DFT results

compound, system, theory, remark, result
"hydroxylated monoclinic ZrO2(-111), with 4.5 bridging OH per nm²", "reaction [C2H5O]* + HfCl4 → Cl* + [C2H5O]HfCl3* at a full inhibitor layer of ethanol (bound by EtOH + OH* → C2H5O* + H2O; 4.5 per nm²), 1.33 nm² cell", ωB97M-V//r2SCAN+rVV10, "not checked against measurements; from a constrained structure, not a true saddle", ΔE‡ relative to the separated reactants -0.79 eV
amorphous HfO2 with 6.7 OH per 100 Å² of surface, "reaction [C5H7O2]* + HfCp2Cl2 → Cl* + [C5H7O2]Hf(C5H5)2Cl* (HfCp2Cl2 = dichlorobis(cyclopentadienyl)hafnium) at a full inhibitor layer of acetylacetone (enol) (bound by Hacac + OH* → C5H7O2* + H2O; 3.3 per nm²), less one molecule per cell,, 1.19 nm² cell", ωB97M-V//r2SCAN+rVV10, not checked against measurements; one patch of a glass that a learned potential made, "ΔE‡ relative to the separated reactants 0.45 eV; E_TS − E_IS, with the adsorbed state as initial state (IS) 1.23 eV; ΔE, separated reactants → adsorbed products -0.11 eV"
amorphous Si4O5N2, "reaction Si-O + HF → Si-F + H-O of one molecule with one Si-O bond, mean over 3 typical bonds", rev-vdW-DF2 on r2SCAN+rVV10 geometries, "barely checked against measurements; a learned potential made the glass; probably about 0.2 eV too low, to judge by coupled cluster on molecules; at some sites the attacked bond doesn't fully break; at some sites a higher saddle may lie on the way", barrier height ΔE‡ relative to the infinitely separated molecule and glass 1.03 eV; E_a (from the molecule's lowest state next to the bond) 1.39 eV
clean (110) surface of molybdenum, "reaction Mo(CO)6 → Mo(CO)5* + CO* at a full inhibitor layer of (dimethylamino)trimethylsilane (bound by SiMe3(NMe2) → SiC5H14N* + ½ H2; 2.0 per nm²), less one molecule per cell,, 1.54 nm² cell", rev-vdW-DF2//r2SCAN+rVV10, "not checked against measurements; from a constrained structure, not a true saddle", "ΔE‡ relative to the separated reactants -5.36 eV; ΔE‡ shift of the TS level by the inhibitor (inhibited − uninhibited, best site on each) -0.74 eV"
bare TiN(100) surface, "reaction [CH3O]* + Mo(PhEt)2 → [CH3O]Mo(PhEt)* + PhEt (Mo(PhEt)2 = bis(ethylbenzene)molybdenum) at a full inhibitor layer of trimethoxy(propyl)silane (bound by Si(nPr)(OMe)3 → SiC5H13O2* + CH3O*; 1.7 per nm²), less one molecule per cell,, 1.78 nm² cell", r2SCAN+rVV10, "not checked against measurements; from a constrained structure, not a true saddle; its electronic state is in doubt", "ΔE‡ relative to the separated reactants 1.58 eV; E_TS − E_IS, with the adsorbed state as initial state (IS) 2.57 eV"
amorphous SiO2 with 4.1 OH per 100 Å² of surface, "reaction O-[C3H9Si]* + AlEt3 → O-AlEt2* + [C3H9Si]Et (AlEt3 = triethylaluminium) at a full inhibitor layer of (dimethylamino)trimethylsilane (bound by SiMe3(NMe2) + H* → SiC3H9* + C2H7N; 2.8 per nm²), 1.45 nm² cell", HSE06-D3(BJ)//r2SCAN+rVV10, not checked against measurements; one patch of a glass that a learned potential made; the slab has a lower form, "ΔE‡ relative to the separated reactants 1.29 eV; E_TS − E_IS, with the adsorbed state as initial state (IS) 2.05 eV; ΔE, separated reactants → adsorbed products -1.88 eV; net reaction energy with reactants and products at infinite separation -1.31 eV"
amorphous Si3N4 with 4.3 NH2 and 4.3 NH per nm², "reaction [C2H3O2]* + MoO2Br2 → Br* + [C2H3O2]MoO2Br at a full inhibitor layer of acetic acid (bound by AcOH + NH2* → C2H3O2* + NH3; 4.3 per nm²), less one molecule per cell,, 1.16 nm² cell", optB88-vdW//r2SCAN+rVV10, "not checked against measurements; from a constrained structure, not a true saddle; its edge-sharing tetrahedra may be unusually reactive; one patch of a glass that a learned potential made; the slab has a lower form", "ΔE‡ relative to the separated reactants 0.70 eV; E_TS − E_IS, with the adsorbed state as initial state (IS) 2.01 eV"
"native cobalt oxide, modelled as wurtzite CoO(0001) with 5.7 bridging OH/nm²", "reaction Ru(EtCp)2 → C14H17Ru* + H* (by C-H scission, and then H2O leaves to the gas; Ru(EtCp)2 = bis(ethylcyclopentadienyl)ruthenium) at a full inhibitor layer of acetic acid (bound by AcOH + OH* → C2H3O2* + H2O; 5.7 per nm²), less one molecule per cell,, 1.40 nm² cell", HSE06-D3(BJ)//r2SCAN+rVV10, not checked against measurements, "ΔE‡ relative to the separated reactants 0.99 eV; E_TS − E_IS, with the adsorbed state as initial state (IS) 1.79 eV; ΔE‡ shift of the TS level by the inhibitor (inhibited − uninhibited, best site on each) 0.84 eV; ΔE, separated reactants → adsorbed products 0.82 eV; net reaction energy with reactants and products at infinite separation 2.05 eV"
clean (111) surface of copper, "reaction HfCpCl3 → HfCl3* + C5H5* (HfCpCl3 = trichloro(cyclopentadienyl)hafnium) at a full inhibitor layer of acetylacetone (enol) (bound by Hacac → C5H7O2* + ½ H2; 2.7 per nm²), 1.48 nm² cell", rev-vdW-DF2//r2SCAN+rVV10, "not checked against measurements; from a constrained structure, not a true saddle; the inhibitors move aside, over an unknown barrier", "ΔE‡ relative to the separated reactants 0.38 eV; E_TS − E_IS, with the adsorbed state as initial state (IS) 0.94 eV; ΔE‡ shift of the TS level by the inhibitor (inhibited − uninhibited, best site on each) 0.07 eV"
amorphous Al2O3 with 7.2 OH per 100 Å² of surface, "reaction O-H* + Ru(C6H6)(chd) → O-Ru(chd)(C6H6·H)* (Ru(C6H6)(chd) = (benzene)(1,3-cyclohexadiene)ruthenium), 1.11 nm² cell", rev-vdW-DF2//r2SCAN+rVV10, r2SCAN+rVV10 missed its lab check on barriers; a lower path may exist; one patch of a glass that a learned potential made; the slab has a lower form, ΔE‡ relative to the separated reactants 1.17 eV
PSG with a 1:8 P:Si atomic ratio (modeled as Si32P4O74), "reaction Si-O + NH3 → Si-NH2 + H-O of one molecule with one Si-O bond, lowest found in a search over such bonds", PBE0-D3(BJ) on r2SCAN+rVV10 geometries, "barely checked against measurements; the glass is a bond-switching model; probably about 0.2 eV too low, to judge by coupled cluster on molecules; a higher saddle may lie on the way", barrier height ΔE‡ relative to the infinitely separated molecule and glass 0.35 eV
clean (110) surface of tungsten, "reaction [C3H9O3Si]* + HfCl4 → Cl* + [C3H9O3Si]HfCl3* at a full inhibitor layer of trimethoxy(phenyl)silane (bound by SiPh(OMe)3 → SiC9H13O3* + ½ H2; 1.3 per nm²), 1.48 nm² cell", optB88-vdW//r2SCAN+rVV10, not checked against measurements; a lower path may exist; the top may be a constrained point on the way into the layer, ΔE‡ relative to the separated reactants -0.97 eV
amorphous InGaZnO4 with 6.9×10¹⁴ OH/cm², "reaction O-TaCl4* + H2O → O-TaCl3(OH)* + HCl (co-reactant's ligand exchange; following O-H* + TaCl5 → O-TaCl4* + HCl; the grafted Ta is bonded to one O and one OH of the surface), 1.16 nm² cell", HSE06-D3(BJ)//r2SCAN+rVV10, r2SCAN+rVV10 missed its lab check on barriers; a higher saddle may lie on the way; one patch of a glass that a learned potential made, ΔE_TS with reactants at infinite separation as reference 0.16 eV; reverse barrier relative to an intermediate state 0.45 eV
clean Si(001)-2×1 with rebonded SB steps, "reaction AsH2C(CH3)3(g) → AsHC(CH3)3* + H* (dissociative adsorption) at the two atoms of the upper terrace's last dimer (bare Si and bare Si), 4.73 nm² cell", HSE06-D3(BJ)//r2SCAN+rVV10, "r2SCAN+rVV10 missed its lab check on barriers; a bare dimer is flat rather than buckled in some state; the steps were kept buckled, though a level form with spins is lower in some methods", ΔE_TS with reactants at infinite separation as reference -0.99 eV
clean (0001) surface of ruthenium, "reaction [C4H9S]* + Hf(NEtMe)4 → NEtMe* + [C4H9S]Hf(NEtMe)3 (Hf(NEtMe)4 = tetrakis(ethylmethylamido)hafnium) at a full inhibitor layer of butanethiol (bound by BuSH → C4H9S* + ½ H2; 5.7 per nm²), 1.57 nm² cell", r2SCAN+rVV10, "not checked against measurements; a surface atom is drawn up, over an unknown barrier; an inhibitor lifts off the surface, over an unknown barrier; from a constrained structure, not a true saddle", "ΔE‡ relative to the separated reactants 7.08 eV; E_TS − E_IS, with the adsorbed state as initial state (IS) 7.76 eV"
clean (0001) surface of cobalt, "reaction Ru(tmm)(CO)3 → Ru(tmm)(CO)2* + CO* (Ru(tmm)(CO)3 = tricarbonyl(trimethylenemethane)ruthenium), 0.84 nm² cell", RPBE//r2SCAN+rVV10, r2SCAN+rVV10 missed its lab check on barriers, ΔE‡ relative to the separated reactants 0.15 eV
porous organosilicate glass (SiCOH) with a CH3:Si ratio of 2:3 (Si27C18O45H54 model), "reaction Si-O + H2O → Si-OH + H-O of one molecule with one Si-O bond, at one 1.62 Å bond picked as typical, with the attacked Si bonded to 3 O and 1 C, and the leaving O to 2 Si at an angle of 141° to the bond", r2SCAN on r2SCAN+rVV10 geometries, "barely checked against measurements; the glass is a bond-switching model; probably about 0.2 eV too low, to judge by coupled cluster on molecules", barrier height ΔE‡ relative to the infinitely separated molecule and glass 1.49 eV; E_a (from the molecule's lowest state next to the bond) 1.75 eV
amorphous TiO2 with 4.1 OH per 100 Å² of surface, "reaction O-H* + MoO2Cl2 → O-MoO2Cl* + HCl at a full inhibitor layer of acetic acid (bound by AcOH + OH* → C2H3O2* + H2O; 4.1 per nm²), less one molecule per cell,, 1.46 nm² cell", r2SCAN+rVV10, not checked against measurements; one patch of a glass that a learned potential made, "ΔE‡ relative to the separated reactants -0.25 eV; E_TS − E_IS, with the adsorbed state as initial state (IS) 0.75 eV; ΔE‡ shift of the TS level by the inhibitor (inhibited − uninhibited, best site on each) 0.62 eV; ΔE, separated reactants → adsorbed products -0.69 eV; net reaction energy with reactants and products at infinite separation -0.39 eV"
amorphous SiC:H with a hydrogen content of 42 at.% (simulation cell Si40C44H60), "reaction Si-Si + HF → Si-F + H-Si of one molecule with one Si-Si bond, at one 2.47 Å bond picked for a low transition state, with the attacked Si bonded to 3 C and 1 Si, and the leaving Si to 3 C and 1 Si at angles of 101°, 110° and 119° to the bond", r2SCAN on r2SCAN+rVV10 geometries, "barely checked against measurements; the glass is a bond-switching model; other bonds change too; probably about 0.2 eV too low, to judge by coupled cluster on molecules", barrier height ΔE‡ relative to the infinitely separated molecule and glass 1.03 eV; E_a (from the molecule's lowest state next to the bond) 0.68 eV
Cu2O(100) with 5.6 bridging OH per nm² (a model of copper's native oxide), "reaction [C2H3O2]* + Ru(EtCp)2 → EtCp* + [C2H3O2]Ru(EtCp)* (Ru(EtCp)2 = bis(ethylcyclopentadienyl)ruthenium) at a full inhibitor layer of acetic acid (bound by AcOH + OH* → C2H3O2* + H2O; 5.6 per nm²), less one molecule per cell,, 1.43 nm² cell", rev-vdW-DF2//r2SCAN+rVV10, "not checked against measurements; from a constrained structure, not a true saddle; the constraint may raise the top", "ΔE‡ relative to the separated reactants 3.05 eV; E_TS − E_IS, with the adsorbed state as initial state (IS) 3.66 eV"
clean (111) surface of platinum, "reaction MoO2Cl2 → MoO2Cl* + Cl*, 1.07 nm² cell", RPBE//r2SCAN+rVV10, r2SCAN+rVV10 missed its lab check on barriers; a higher saddle may lie on the way; a lower path may exist; its electronic state is in doubt, ΔE‡ relative to the separated reactants 0.48 eV
organosilicate glass (SiCOH) with one methyl group to three Si (modelled as Si30C10O55H30), "reaction Si-CH3 + H2 → Si-H + CH4 of one molecule with one Si-CH3 bond, lowest found in a search over such bonds", r2SCAN+rVV10, "barely checked against measurements; the glass is a bond-switching model; probably about 0.2 eV too low, to judge by coupled cluster on molecules", barrier height ΔE‡ relative to the infinitely separated molecule and glass 2.76 eV
bare C54-TiSi2(001) slab, "reaction Ru(tmm)(CO)3 → Ru(CO)3* + tmm* (Ru(tmm)(CO)3 = tricarbonyl(trimethylenemethane)ruthenium) at a full inhibitor layer of aniline (bound by aniline → C6H6N* + H*; 4.5 per nm²), 1.57 nm² cell", r2SCAN+rVV10, "not checked against measurements; from a constrained structure, not a true saddle; the inhibitors move aside, over an unknown barrier; the slab has a lower form", "ΔE‡ relative to the separated reactants 3.45 eV; E_TS − E_IS, with the adsorbed state as initial state (IS) 3.87 eV; ΔE‡ shift of the TS level by the inhibitor (inhibited − uninhibited, best site on each) 6.16 eV"
"disordered RuO2 layer on Ru(0001), with 3.8 OH per nm² (a model of ruthenium's native oxide)", "reaction MoCl5 → MoCl4* + Cl*, 1.57 nm² cell", RPBE//r2SCAN+rVV10, r2SCAN+rVV10 missed its lab check on barriers; a lower path may exist; its electronic state is in doubt; one patch of a glass that a learned potential made; other bonds change too, ΔE‡ relative to the separated reactants -0.30 eV